Relaxed structures from a DFT study of a Ga vacancy near the interface of pseudomorphic Al0.5Ga0.5N on GaN(0001)

They can include metastable forms and reference structures, such as a clean host or a free molecule. Learned potentials proposed many of the starting structures, and made any amorphous part.

A periodic cell (Al40Ga119N160, net moment 1 μB), relaxed in r2SCAN:
319
Lattice="12.7344 0 0 0 11.0283 0 0 0 25.6158" pbc="T T T"
N 0 1.841 0.732
N 3.179 1.839 0.683
N 6.367 1.841 0.718
N 9.548 1.839 0.685
N 1.587 4.596 0.687
N 4.775 4.599 0.73
N 7.956 4.597 0.684
N 11.143 4.599 0.733
N 3.183 7.355 0.732
N 6.363 7.353 0.687
N 9.551 7.356 0.732
N 12.731 7.354 0.686
N 1.591 10.112 0.731
N 4.771 10.11 0.684
N 7.959 10.112 0.731
N 11.139 10.11 0.686
Ga 4.77 0.919 1.335
Ga 7.96 0.925 1.349
Ga 11.135 0.918 1.342
Ga 3.176 3.675 1.34
Ga 6.37 3.679 1.348
Ga 9.543 3.675 1.341
Ga 1.584 6.432 1.342
Ga 7.952 6.432 1.341
Ga 6.359 9.189 1.341
Ga 12.727 9.189 1.343
Ga 1.596 0.924 1.353
Ga 0.004 3.681 1.355
Ga 4.778 6.438 1.353
Ga 11.146 6.439 1.355
Ga 3.187 9.196 1.353
Ga 9.554 9.196 1.354
N 1.592 0.921 3.307
N 4.772 0.919 3.296
N 7.958 0.922 3.304
N 11.139 0.919 3.3
N 0 3.678 3.308
N 3.18 3.676 3.299
N 6.367 3.678 3.304
N 9.547 3.676 3.299
N 1.588 6.433 3.3
N 4.775 6.435 3.307
N 7.955 6.433 3.3
N 11.143 6.436 3.308
N 3.184 9.193 3.307
N 6.363 9.19 3.299
N 9.551 9.193 3.308
N 12.731 9.19 3.3
Ga 3.184 1.839 3.937
Ga 6.364 1.839 3.933
Ga 9.549 1.839 3.938
Ga 12.732 1.838 3.936
Ga 1.591 4.597 3.939
Ga 4.773 4.595 3.933
Ga 7.957 4.596 3.937
Ga 11.14 4.596 3.936
Ga -0.001 7.354 3.939
Ga 3.181 7.353 3.935
Ga 6.366 7.354 3.938
Ga 9.548 7.353 3.935
Ga 1.589 10.11 3.935
Ga 4.775 10.112 3.937
Ga 7.956 10.111 3.934
Ga 11.142 10.111 3.939
N 3.183 1.838 5.893
N 6.365 1.838 5.891
N 9.549 1.838 5.894
N 12.733 1.838 5.893
N 1.591 4.595 5.894
N 4.774 4.595 5.891
N 7.957 4.595 5.893
N 11.14 4.595 5.893
N -0.001 7.352 5.895
N 3.182 7.352 5.892
N 6.366 7.353 5.894
N 9.549 7.352 5.893
N 1.59 10.109 5.893
N 4.774 10.11 5.894
N 7.957 10.109 5.892
N 11.141 10.109 5.895
Ga 1.59 0.919 6.527
Ga 4.774 0.919 6.527
Ga 7.957 0.919 6.527
Ga 11.141 0.919 6.527
Ga 3.183 3.676 6.527
Ga 6.365 3.676 6.526
Ga 9.549 3.676 6.527
Ga 12.732 3.676 6.527
Ga 1.591 6.433 6.527
Ga 4.773 6.433 6.526
Ga 7.957 6.433 6.526
Ga 11.14 6.433 6.527
Ga -0.001 9.19 6.527
Ga 3.182 9.19 6.527
Ga 6.366 9.191 6.527
Ga 9.548 9.19 6.527
N 1.59 0.918 8.485
N 4.774 0.918 8.482
N 7.957 0.918 8.485
N 11.141 0.918 8.483
N 3.182 3.675 8.482
N 6.365 3.675 8.484
N 9.549 3.675 8.483
N 12.732 3.675 8.484
N 1.59 6.433 8.483
N 4.773 6.432 8.484
N 7.957 6.432 8.482
N 11.141 6.432 8.485
N -0.001 9.189 8.482
N 3.182 9.189 8.485
N 6.366 9.189 8.483
N 9.549 9.189 8.485
Ga 3.183 1.838 9.116
Ga 6.364 1.836 9.118
Ga 9.55 1.838 9.116
Ga 12.732 1.837 9.118
Ga 1.591 4.595 9.116
Ga 4.773 4.593 9.118
Ga 7.958 4.595 9.116
Ga 11.14 4.594 9.118
Ga 9.548 7.35 9.118
Ga 0 7.352 9.117
Ga 3.181 7.35 9.119
Ga 6.367 7.351 9.115
Ga 1.589 10.107 9.118
Ga 4.775 10.109 9.116
Ga 7.956 10.107 9.119
Ga 11.142 10.109 9.115
N 3.185 1.837 11.071
N 6.364 1.834 11.077
N 9.552 1.837 11.072
N 12.731 1.836 11.076
N 1.592 4.595 11.07
N 4.772 4.591 11.076
N 7.959 4.594 11.07
N 11.139 4.593 11.076
N 3.18 7.349 11.077
N 6.368 7.35 11.07
N 9.547 7.348 11.076
N 0.001 7.352 11.072
N 1.588 10.106 11.076
N 4.776 10.108 11.071
N 7.955 10.105 11.078
N 11.144 10.108 11.07
Ga 1.592 0.918 11.703
Ga 4.772 0.916 11.714
Ga 7.959 0.918 11.703
Ga 11.141 0.915 11.712
Ga 0 3.676 11.704
Ga 3.18 3.674 11.714
Ga 6.367 3.675 11.704
Ga 9.548 3.675 11.712
Ga 1.588 6.43 11.716
Ga 4.775 6.431 11.705
Ga 7.955 6.429 11.715
Ga 11.143 6.432 11.705
Ga 3.183 9.188 11.704
Ga 6.363 9.185 11.712
Ga 9.552 9.188 11.702
Ga 12.732 9.187 11.716
N 1.623 0.935 13.656
N 4.744 0.898 13.682
N 7.99 0.934 13.659
N 11.113 0.898 13.678
N 0.03 3.693 13.657
N 3.15 3.657 13.678
N 6.397 3.69 13.658
N 9.52 3.658 13.676
N 1.559 6.414 13.681
N 4.806 6.448 13.657
N 7.926 6.411 13.681
N 11.174 6.45 13.658
N 3.213 9.206 13.657
N 6.334 9.165 13.677
N 9.584 9.204 13.655
N 12.703 9.171 13.682
Ga 0.002 1.838 14.274
Al 3.182 1.838 14.26
Ga 6.366 1.838 14.274
Al 9.555 1.839 14.251
Al 1.591 4.594 14.263
Ga 4.774 4.592 14.277
Al 7.958 4.591 14.264
Ga 11.143 4.595 14.275
Ga 3.185 7.35 14.277
Al 6.366 7.346 14.266
Ga 9.55 7.348 14.276
Al 0 7.351 14.264
Ga 1.593 10.109 14.276
Al 4.775 10.104 14.26
Ga 7.959 10.1 14.262
Al 11.143 10.108 14.262
N 9.524 1.823 16.143
N 3.149 1.821 16.151
N 6.397 1.847 16.245
N 0.03 1.856 16.233
N 1.556 4.577 16.158
N 4.801 4.605 16.23
N 7.926 4.567 16.156
N 11.171 4.612 16.235
N 6.333 7.324 16.162
N 12.7 7.335 16.159
N 3.213 7.366 16.234
N 9.579 7.365 16.234
N 1.623 10.127 16.236
N 4.745 10.083 16.152
N 7.986 10.113 16.218
N 11.108 10.091 16.16
Al 7.966 0.915 16.748
Al 1.599 0.924 16.798
Ga 4.773 0.916 16.797
Ga 11.135 0.917 16.799
Al 0.003 3.68 16.799
Ga 3.174 3.671 16.805
Al 6.368 3.668 16.827
Ga 9.54 3.671 16.803
Ga 1.583 6.428 16.803
Al 4.778 6.425 16.806
Ga 7.95 6.417 16.811
Al 11.146 6.436 16.799
Al 3.189 9.191 16.8
Ga 6.357 9.178 16.799
Al 9.553 9.189 16.796
Ga 12.726 9.187 16.805
N 8.219 0.806 18.617
N 4.539 0.784 18.703
N 1.609 0.943 18.695
N 0.032 3.702 18.695
N 6.399 3.846 18.673
N 4.795 6.459 18.699
N 11.181 6.457 18.694
N 3.207 9.198 18.696
N 9.591 9.205 18.693
N 11.122 0.905 18.763
N 3.138 3.666 18.765
N 9.526 3.665 18.766
N 1.551 6.417 18.764
N 7.939 6.422 18.77
N 6.334 9.157 18.764
N 12.7 9.175 18.765
Ga 0.007 1.853 19.339
Al 3.145 1.864 19.35
Al 1.581 4.6 19.336
Ga 4.782 4.583 19.344
Al 7.956 4.588 19.349
Ga 11.153 4.609 19.338
Ga 3.182 7.347 19.339
Al 6.36 7.33 19.335
Ga 9.563 7.352 19.339
Al 12.728 7.355 19.335
Ga 1.598 10.118 19.335
Al 11.138 10.111 19.335
Al 9.591 1.87 19.358
Al 4.77 10.063 19.353
Ga 7.954 10.067 19.357
N 3.135 1.827 21.233
N 9.521 1.826 21.234
N 1.551 4.579 21.229
N 7.932 4.586 21.239
N 6.33 7.332 21.23
N 12.696 7.336 21.228
N 4.737 10.078 21.235
N 11.105 10.093 21.227
N 0.028 1.861 21.3
N 4.793 4.625 21.305
N 11.173 4.617 21.3
N 3.207 7.373 21.301
N 9.585 7.374 21.3
N 1.62 10.132 21.298
N 7.99 10.118 21.302
N 6.392 1.858 21.472
Ga 4.75 0.91 21.844
Al 6.366 3.705 21.85
Al 1.59 0.924 21.873
Al 7.98 0.912 21.86
Ga 11.138 0.915 21.874
Al 0.002 3.684 21.872
Ga 3.171 3.679 21.874
Ga 9.54 3.68 21.878
Ga 1.578 6.43 21.871
Al 4.773 6.441 21.87
Ga 7.951 6.435 21.871
Al 11.147 6.439 21.872
Al 3.18 9.192 21.873
Ga 6.355 9.181 21.878
Al 9.56 9.191 21.873
Ga 12.724 9.188 21.868
N 1.623 0.942 23.766
N 4.731 0.897 23.822
N 8.001 0.937 23.762
N 11.108 0.902 23.829
N 0.034 3.7 23.766
N 3.145 3.66 23.831
N 6.4 3.711 23.762
N 9.517 3.66 23.832
N 1.554 6.416 23.829
N 7.924 6.42 23.83
N 4.808 6.46 23.766
N 11.177 6.457 23.766
N 3.214 9.213 23.766
N 6.331 9.172 23.831
N 9.587 9.213 23.766
N 12.697 9.173 23.827
Ga 0.004 1.845 24.398
Al 3.177 1.839 24.401
Ga 6.368 1.846 24.373
Al 9.549 1.84 24.404
Al 1.586 4.596 24.405
Ga 4.777 4.603 24.393
Al 7.955 4.599 24.402
Ga 11.147 4.602 24.398
Ga 3.185 7.357 24.397
Al 6.362 7.352 24.406
Ga 9.555 7.358 24.398
Al 12.73 7.354 24.404
Ga 1.594 10.115 24.396
Al 4.768 10.11 24.401
Ga 7.963 10.112 24.397
Al 11.139 10.11 24.405

A periodic cell (Al40Ga119N160, charge +4, net moment 1 μB), relaxed in r2SCAN:
319
Lattice="12.7344 0 0 0 11.0283 0 0 0 25.6158" pbc="T T T"
N 0.016 1.845 0.73
N 3.204 1.838 0.658
N 6.379 1.845 0.705
N 9.556 1.84 0.67
N 1.605 4.599 0.683
N 4.794 4.599 0.712
N 7.963 4.598 0.669
N 11.157 4.603 0.732
N 0.011 7.357 0.685
N 3.199 7.36 0.727
N 6.374 7.36 0.681
N 9.562 7.36 0.73
N 1.605 10.116 0.728
N 4.785 10.126 0.657
N 7.97 10.123 0.713
N 11.151 10.114 0.684
Ga 4.784 0.923 1.341
Ga 11.147 0.922 1.341
Ga 3.195 3.675 1.334
Ga 9.554 3.678 1.336
Ga 1.599 6.437 1.346
Ga 7.963 6.434 1.34
Ga 0.005 9.193 1.347
Ga 3.205 9.203 1.35
Ga 6.371 9.199 1.333
Ga 1.615 0.929 1.351
Ga 7.975 0.93 1.352
Ga 0.018 3.686 1.359
Ga 6.385 3.683 1.352
Ga 4.793 6.44 1.353
Ga 11.159 6.444 1.358
Ga 9.564 9.201 1.353
N 1.602 0.925 3.302
N 4.78 0.923 3.294
N 7.963 0.925 3.301
N 11.145 0.923 3.296
N 0.008 3.682 3.308
N 3.189 3.677 3.291
N 6.374 3.679 3.301
N 9.552 3.679 3.293
N 1.596 6.436 3.3
N 4.782 6.436 3.303
N 7.961 6.435 3.295
N 11.149 6.439 3.308
N 0.004 9.194 3.301
N 3.193 9.197 3.301
N 6.369 9.195 3.29
N 9.554 9.197 3.304
Ga 0.002 1.841 3.938
Ga 3.188 1.843 3.943
Ga 6.369 1.841 3.941
Ga 9.553 1.843 3.941
Ga 1.598 4.599 3.941
Ga 4.777 4.597 3.938
Ga 7.962 4.599 3.941
Ga 11.143 4.598 3.938
Ga 0.003 7.357 3.944
Ga 3.186 7.357 3.938
Ga 6.37 7.358 3.938
Ga 9.55 7.356 3.938
Ga 1.595 10.114 3.938
Ga 4.78 10.115 3.943
Ga 7.958 10.114 3.938
Ga 11.144 10.114 3.941
N 0.002 1.838 5.893
N 3.187 1.839 5.897
N 6.367 1.838 5.896
N 9.551 1.839 5.894
N 1.595 4.595 5.895
N 4.777 4.595 5.894
N 7.959 4.596 5.894
N 11.143 4.596 5.892
N 0.001 7.353 5.897
N 3.186 7.354 5.893
N 6.369 7.355 5.893
N 9.551 7.353 5.892
N 1.594 10.111 5.894
N 4.777 10.112 5.897
N 7.958 10.111 5.894
N 11.143 10.11 5.894
Ga 1.595 0.92 6.534
Ga 4.779 0.919 6.537
Ga 7.962 0.919 6.535
Ga 11.146 0.919 6.531
Ga 0.003 3.677 6.531
Ga 3.188 3.676 6.535
Ga 6.371 3.676 6.535
Ga 9.555 3.677 6.532
Ga 1.596 6.434 6.532
Ga 4.779 6.434 6.531
Ga 7.962 6.434 6.532
Ga 11.145 6.433 6.533
Ga 0.003 9.191 6.532
Ga 3.187 9.191 6.534
Ga 6.37 9.19 6.535
Ga 9.554 9.19 6.532
N 1.588 0.919 8.493
N 4.771 0.917 8.497
N 7.953 0.918 8.494
N 11.137 0.917 8.486
N 3.18 3.673 8.491
N 6.364 3.673 8.494
N 9.547 3.675 8.485
N 12.728 3.675 8.489
N 1.588 6.432 8.486
N 4.772 6.431 8.488
N 7.955 6.432 8.487
N 11.137 6.432 8.489
N 3.181 9.188 8.494
N 6.362 9.188 8.492
N 9.546 9.188 8.489
N 12.729 9.19 8.486
Ga 3.178 1.837 9.124
Ga 6.36 1.835 9.126
Ga 9.547 1.839 9.118
Ga 12.724 1.837 9.12
Ga 1.585 4.595 9.117
Ga 4.769 4.594 9.119
Ga 7.958 4.595 9.119
Ga 11.134 4.594 9.123
Ga 3.177 7.347 9.12
Ga 6.364 7.348 9.122
Ga 9.543 7.351 9.124
Ga 12.728 7.351 9.118
Ga 1.583 10.106 9.119
Ga 4.771 10.107 9.125
Ga 7.954 10.105 9.12
Ga 11.136 10.109 9.12
N 3.176 1.835 11.097
N 6.353 1.831 11.102
N 9.544 1.839 11.078
N 12.717 1.833 11.083
N 1.583 4.592 11.078
N 4.766 4.591 11.082
N 7.957 4.592 11.078
N 11.128 4.59 11.086
N 3.175 7.341 11.084
N 6.363 7.345 11.085
N 9.538 7.349 11.087
N 12.726 7.35 11.076
N 1.578 10.102 11.082
N 4.77 10.104 11.098
N 7.949 10.102 11.083
N 11.131 10.109 11.081
Ga 1.571 0.912 11.693
Ga 4.761 0.911 11.71
Ga 7.962 0.911 11.692
Ga 11.126 0.915 11.717
Ga 3.173 3.682 11.706
Ga 6.364 3.683 11.691
Ga 9.54 3.67 11.722
Ga 12.723 3.674 11.701
Ga 1.577 6.429 11.709
Ga 4.769 6.427 11.706
Ga 7.954 6.424 11.72
Ga 11.134 6.431 11.703
Ga 3.167 9.178 11.694
Ga 6.368 9.178 11.71
Ga 9.543 9.186 11.709
Ga 12.717 9.184 11.71
N 1.592 0.927 13.659
N 7.988 0.928 13.66
N 11.088 0.898 13.697
N 9.505 3.649 13.705
N 0.017 3.69 13.663
N 3.143 3.666 13.691
N 6.393 3.698 13.659
N 1.545 6.412 13.686
N 4.8 6.435 13.676
N 7.923 6.4 13.7
N 11.159 6.45 13.664
N 3.192 9.187 13.661
N 6.338 9.156 13.696
N 9.561 9.208 13.676
N 12.684 9.17 13.685
N 4.726 0.89 13.754
Al 3.124 1.854 14.205
Ga 6.397 1.855 14.2
Al 1.571 4.597 14.249
Al 4.762 10.05 14.207
Al 9.535 1.833 14.278
Ga 12.705 1.838 14.265
Ga 4.778 4.583 14.279
Al 7.952 4.587 14.278
Ga 11.131 4.597 14.268
Ga 3.171 7.329 14.265
Al 6.365 7.332 14.26
Ga 9.541 7.351 14.275
Al 12.718 7.351 14.253
Ga 1.569 10.097 14.259
Ga 7.952 10.114 14.283
Al 11.126 10.105 14.261
N 0.001 1.85 16.238
N 3.108 1.821 16.154
N 6.366 1.838 16.214
N 9.466 1.811 16.2
N 7.897 4.541 16.2
N 1.548 4.571 16.155
N 11.161 4.617 16.237
N 3.215 7.344 16.241
N 6.328 7.316 16.166
N 12.689 7.334 16.155
N 9.559 7.375 16.247
N 1.609 10.115 16.233
N 4.728 10.052 16.157
N 11.087 10.088 16.165
Ga 4.744 0.901 16.313
N 4.824 4.569 16.279
N 7.958 10.16 16.283
Al 1.552 0.9 16.771
Ga 11.102 0.908 16.791
Al 7.899 0.953 16.84
Al 6.373 3.609 16.837
Ga 3.159 3.686 16.771
Ga 9.549 3.675 16.806
Al 12.722 3.678 16.785
Ga 1.563 6.428 16.776
Al 4.783 6.407 16.795
Ga 7.949 6.408 16.795
Al 11.133 6.443 16.792
Al 3.155 9.164 16.772
Ga 6.365 9.158 16.776
Al 9.532 9.202 16.802
Ga 12.701 9.182 16.792
N 1.588 0.92 18.674
N 0.039 3.697 18.688
N 3.137 3.682 18.74
N 1.538 6.428 18.745
N 4.838 6.376 18.701
N 11.169 6.482 18.689
N 6.349 9.121 18.744
N 3.196 9.178 18.675
N 9.527 9.26 18.702
N 11.043 0.905 18.757
N 7.797 1.161 18.834
N 6.505 3.42 18.831
N 9.568 3.68 18.766
N 7.932 6.357 18.758
N 12.68 9.19 18.757
Ga 12.65 1.853 19.333
Al 1.549 4.641 19.328
Ga 11.169 4.636 19.341
Ga 3.175 7.268 19.333
Al 6.4 7.267 19.336
Ga 9.547 7.37 19.336
Al 12.713 7.374 19.332
Ga 1.569 10.095 19.346
Al 11.111 10.117 19.338
N 6.513 1.919 19.39
Al 9.544 1.907 19.37
Al 2.814 2.032 19.429
Ga 4.803 4.512 19.361
Al 8.032 4.559 19.37
Al 4.768 9.691 19.432
Ga 7.91 10.151 19.364
N 6.507 1.918 20.966
N 3.164 1.823 21.194
N 9.565 1.846 21.234
N 1.578 4.581 21.211
N 7.973 4.604 21.233
N 6.345 7.341 21.215
N 12.713 7.343 21.219
N 4.752 10.097 21.196
N 11.116 10.102 21.223
N 0.056 1.863 21.28
N 4.827 4.612 21.286
N 11.203 4.632 21.294
N 3.233 7.377 21.279
N 9.594 7.389 21.288
N 1.63 10.129 21.288
N 7.995 10.143 21.289
Ga 4.817 0.942 21.753
Al 8.026 0.939 21.811
Al 6.421 3.723 21.81
Al 1.591 0.904 21.888
Ga 11.161 0.917 21.885
Al 0.021 3.691 21.875
Ga 3.191 3.71 21.893
Ga 9.586 3.696 21.894
Ga 1.584 6.441 21.878
Al 4.797 6.446 21.872
Ga 7.98 6.449 21.883
Al 11.162 6.451 21.874
Al 3.17 9.191 21.887
Ga 6.4 9.178 21.895
Al 9.575 9.203 21.872
Ga 12.722 9.187 21.878
N 4.78 0.921 23.714
N 7.995 0.963 23.699
N 6.424 3.685 23.698
N 1.647 0.946 23.756
N 11.125 0.908 23.825
N 0.054 3.705 23.759
N 3.165 3.663 23.816
N 9.539 3.67 23.828
N 1.573 6.422 23.82
N 7.936 6.423 23.823
N 4.827 6.457 23.752
N 11.19 6.467 23.761
N 3.235 9.22 23.754
N 6.345 9.178 23.817
N 9.595 9.225 23.756
N 12.713 9.18 23.823
Al 3.206 1.841 24.38
Al 9.56 1.848 24.392
Ga 0.02 1.853 24.406
Ga 6.391 1.851 24.381
Al 1.6 4.602 24.411
Ga 4.807 4.599 24.385
Al 7.972 4.598 24.392
Ga 11.168 4.613 24.405
Al 0.008 7.359 24.41
Ga 3.205 7.358 24.403
Al 6.376 7.354 24.41
Ga 9.569 7.367 24.403
Ga 1.606 10.117 24.406
Al 4.789 10.125 24.379
Ga 7.979 10.133 24.385
Al 11.151 10.116 24.41

A periodic cell (Al40Ga119N160, charge +2, net moment 1 μB), relaxed in r2SCAN:
319
Lattice="12.7344 0 0 0 11.0283 0 0 0 25.6158" pbc="T T T"
N 4.785 10.128 0.65
N 0.018 1.847 0.723
N 3.204 1.84 0.651
N 6.38 1.847 0.701
N 9.557 1.843 0.667
N 1.607 4.601 0.676
N 4.795 4.601 0.705
N 7.964 4.601 0.667
N 11.158 4.605 0.73
N 0.011 7.359 0.681
N 3.199 7.363 0.718
N 6.375 7.363 0.674
N 9.563 7.362 0.727
N 1.607 10.118 0.718
N 7.97 10.125 0.707
N 11.152 10.115 0.68
Ga 1.615 0.93 1.348
Ga 4.784 0.925 1.338
Ga 11.148 0.924 1.34
Ga 3.195 3.676 1.332
Ga 9.555 3.68 1.337
Ga 1.6 6.438 1.343
Ga 4.793 6.442 1.349
Ga 7.962 6.438 1.34
Ga 0.007 9.195 1.344
Ga 3.204 9.205 1.346
Ga 6.37 9.201 1.332
Ga 7.975 0.931 1.351
Ga 0.02 3.687 1.357
Ga 6.385 3.686 1.351
Ga 11.159 6.446 1.36
Ga 9.564 9.204 1.353
N 1.603 0.926 3.298
N 4.781 0.923 3.289
N 7.965 0.926 3.299
N 11.146 0.924 3.294
N 0.009 3.682 3.305
N 3.19 3.677 3.287
N 6.375 3.68 3.298
N 9.554 3.68 3.292
N 1.597 6.437 3.296
N 4.783 6.437 3.298
N 7.962 6.436 3.293
N 11.15 6.44 3.307
N 0.005 9.195 3.297
N 3.194 9.197 3.297
N 6.37 9.196 3.287
N 9.556 9.198 3.302
Ga 0.006 1.841 3.935
Ga 3.192 1.843 3.938
Ga 6.372 1.842 3.937
Ga 9.557 1.844 3.938
Ga 1.601 4.599 3.938
Ga 4.78 4.598 3.934
Ga 7.965 4.6 3.939
Ga 11.147 4.599 3.936
Ga 0.007 7.357 3.941
Ga 3.19 7.357 3.934
Ga 6.373 7.358 3.935
Ga 9.554 7.357 3.936
Ga 1.599 10.114 3.934
Ga 4.783 10.115 3.938
Ga 7.962 10.114 3.935
Ga 11.148 10.115 3.939
N 0 1.838 5.893
N 3.185 1.839 5.894
N 6.366 1.839 5.894
N 9.55 1.839 5.894
N 1.594 4.596 5.894
N 4.776 4.596 5.892
N 7.959 4.596 5.895
N 11.142 4.596 5.894
N 0 7.353 5.897
N 3.185 7.354 5.892
N 6.367 7.354 5.893
N 9.549 7.354 5.894
N 1.592 10.11 5.892
N 4.776 10.111 5.894
N 7.957 10.111 5.893
N 11.142 10.111 5.895
Ga 1.591 0.92 6.527
Ga 4.775 0.92 6.53
Ga 7.958 0.92 6.529
Ga 11.141 0.92 6.528
Ga -0.001 3.677 6.527
Ga 3.184 3.677 6.528
Ga 6.366 3.677 6.529
Ga 9.55 3.677 6.529
Ga 1.592 6.434 6.527
Ga 4.775 6.434 6.527
Ga 7.958 6.434 6.529
Ga 11.14 6.434 6.528
Ga -0.001 9.192 6.527
Ga 3.183 9.191 6.528
Ga 6.367 9.191 6.529
Ga 9.549 9.191 6.528
N 1.584 0.917 8.491
N 4.769 0.916 8.491
N 7.951 0.917 8.492
N 11.134 0.917 8.488
N 3.178 3.673 8.489
N 6.361 3.673 8.492
N 9.543 3.674 8.489
N 12.727 3.674 8.491
N 1.586 6.431 8.488
N 4.771 6.43 8.491
N 7.952 6.43 8.49
N 11.134 6.431 8.491
N 3.177 9.187 8.491
N 6.361 9.187 8.491
N 9.543 9.188 8.491
N 12.726 9.189 8.488
Ga 3.177 1.836 9.117
Ga 6.359 1.835 9.12
Ga 9.544 1.837 9.118
Ga 12.724 1.835 9.118
Ga 1.586 4.593 9.115
Ga 4.769 4.591 9.119
Ga 7.954 4.593 9.119
Ga 11.133 4.592 9.12
Ga 3.177 7.347 9.118
Ga 6.362 7.349 9.121
Ga 9.542 7.35 9.121
Ga 12.728 7.35 9.114
Ga 1.583 10.105 9.117
Ga 4.77 10.105 9.118
Ga 7.951 10.106 9.12
Ga 11.134 10.108 9.118
N 3.171 1.834 11.084
N 6.35 1.83 11.091
N 9.537 1.836 11.084
N 12.715 1.83 11.086
N 1.583 4.589 11.08
N 4.764 4.586 11.088
N 7.949 4.589 11.085
N 11.125 4.588 11.088
N 3.172 7.341 11.086
N 6.359 7.346 11.089
N 9.533 7.347 11.09
N 12.723 7.348 11.077
N 1.577 10.101 11.085
N 4.766 10.101 11.086
N 7.943 10.104 11.089
N 11.128 10.107 11.083
Ga 1.575 0.913 11.698
Ga 4.758 0.909 11.707
Ga 7.947 0.915 11.705
Ga 11.121 0.914 11.718
Ga 3.171 3.671 11.713
Ga 6.358 3.671 11.705
Ga 9.535 3.669 11.723
Ga 12.721 3.672 11.7
Ga 1.576 6.426 11.709
Ga 4.766 6.424 11.707
Ga 7.947 6.422 11.722
Ga 11.13 6.43 11.702
Ga 3.17 9.181 11.699
Ga 6.356 9.182 11.717
Ga 9.536 9.187 11.709
Ga 12.716 9.183 11.709
N 1.598 0.928 13.666
N 4.719 0.886 13.698
N 7.965 0.934 13.677
N 11.081 0.898 13.699
N 9.5 3.649 13.708
N 0.014 3.688 13.663
N 3.144 3.651 13.7
N 6.386 3.677 13.677
N 1.544 6.407 13.686
N 4.796 6.431 13.677
N 7.914 6.397 13.704
N 11.154 6.448 13.665
N 3.196 9.192 13.668
N 6.324 9.164 13.706
N 9.554 9.207 13.678
N 12.68 9.167 13.686
Al 3.155 1.829 14.241
Al 4.755 10.089 14.243
Ga 6.342 1.825 14.257
Al 9.521 1.832 14.282
Ga 12.707 1.834 14.265
Al 1.574 4.589 14.252
Ga 4.775 4.577 14.285
Al 7.94 4.579 14.283
Ga 11.128 4.594 14.269
Ga 3.17 7.332 14.267
Al 6.356 7.337 14.263
Ga 9.534 7.348 14.276
Al 12.717 7.347 14.254
Ga 1.569 10.096 14.26
Ga 7.942 10.116 14.289
Al 11.121 10.104 14.262
N 3.111 1.807 16.167
N 9.46 1.812 16.203
N 12.728 1.849 16.235
N 7.892 4.54 16.205
N 1.546 4.566 16.156
N 11.159 4.615 16.237
N 3.209 7.338 16.239
N 6.323 7.318 16.168
N 12.687 7.329 16.156
N 9.555 7.374 16.249
N 1.599 10.11 16.231
N 4.716 10.061 16.169
N 11.082 10.088 16.166
N 6.328 1.818 16.256
N 4.822 4.569 16.282
N 7.955 10.161 16.287
Ga 4.709 0.881 16.718
Al 1.546 0.899 16.773
Ga 11.098 0.909 16.796
Al 7.888 0.957 16.846
Al 6.368 3.6 16.844
Ga 3.158 3.672 16.775
Ga 9.545 3.675 16.81
Al 12.721 3.675 16.787
Ga 1.564 6.42 16.786
Al 4.779 6.405 16.798
Ga 7.94 6.411 16.8
Al 11.13 6.441 16.793
Al 3.15 9.158 16.775
Ga 6.351 9.165 16.78
Al 9.526 9.204 16.803
Ga 12.698 9.178 16.792
N 1.574 0.918 18.672
N 3.154 3.649 18.741
N 0.04 3.696 18.686
N 4.836 6.378 18.7
N 11.167 6.482 18.689
N 3.183 9.162 18.674
N 6.326 9.153 18.746
N 9.525 9.264 18.703
N 11.052 0.909 18.76
N 7.816 1.172 18.841
N 6.521 3.436 18.838
N 9.569 3.689 18.769
N 1.546 6.408 18.751
N 7.921 6.378 18.763
N 12.673 9.18 18.755
Al 2.996 1.901 19.33
Ga 12.686 1.851 19.332
Al 1.573 4.604 19.327
Ga 11.178 4.635 19.34
Ga 3.184 7.289 19.332
Al 6.376 7.304 19.335
Ga 9.545 7.375 19.334
Al 12.721 7.363 19.33
Al 4.74 9.907 19.333
Ga 1.567 10.092 19.331
Al 11.112 10.12 19.336
N 6.543 1.941 19.401
Al 9.557 1.913 19.372
Ga 4.801 4.514 19.355
Al 8.033 4.577 19.37
Ga 7.902 10.157 19.359
N 6.526 1.931 20.97
N 3.176 1.819 21.166
N 9.572 1.852 21.235
N 1.581 4.579 21.211
N 7.98 4.612 21.234
N 6.346 7.344 21.215
N 12.715 7.343 21.217
N 4.753 10.107 21.168
N 11.118 10.105 21.221
N 0.058 1.866 21.281
N 4.83 4.613 21.283
N 11.207 4.636 21.293
N 3.233 7.375 21.279
N 9.597 7.393 21.286
N 1.632 10.13 21.277
N 7.996 10.148 21.286
Ga 4.816 0.941 21.747
Al 8.032 0.943 21.808
Al 6.425 3.73 21.808
Al 1.607 0.914 21.861
Ga 11.169 0.921 21.881
Al 0.027 3.691 21.871
Ga 3.192 3.689 21.867
Ga 9.59 3.701 21.893
Ga 1.591 6.437 21.871
Al 4.796 6.447 21.865
Ga 7.977 6.459 21.88
Al 11.165 6.455 21.872
Al 3.184 9.197 21.86
Ga 6.38 9.189 21.869
Al 9.574 9.208 21.868
Ga 12.73 9.19 21.87
N 1.653 0.949 23.739
N 4.786 0.924 23.712
N 8 0.966 23.696
N 6.428 3.689 23.695
N 4.829 6.459 23.747
N 3.24 9.224 23.738
N 11.129 0.91 23.823
N 0.056 3.707 23.755
N 3.168 3.662 23.802
N 9.542 3.673 23.827
N 1.574 6.423 23.816
N 7.938 6.427 23.821
N 11.192 6.47 23.758
N 6.345 9.182 23.802
N 9.598 9.228 23.752
N 12.716 9.182 23.817
Al 3.209 1.843 24.373
Ga 0.027 1.853 24.4
Ga 6.394 1.854 24.379
Al 9.564 1.85 24.392
Al 1.605 4.603 24.404
Ga 4.806 4.6 24.378
Al 7.974 4.602 24.392
Ga 11.172 4.615 24.406
Al 0.012 7.361 24.407
Ga 3.207 7.364 24.394
Al 6.377 7.36 24.403
Ga 9.571 7.37 24.403
Ga 1.613 10.121 24.394
Al 4.791 10.128 24.373
Ga 7.977 10.134 24.38
Al 11.154 10.117 24.407
